Simulation summary

MACE-MPA-0 (machine-learned potential) run on Ti2Nb2WRu3 [P4/mmm, no. 123] finished: energy difference ΔE with respect to the P4mm arrangement having 17% dissimilar-atom pairs = 51.84 meV/atom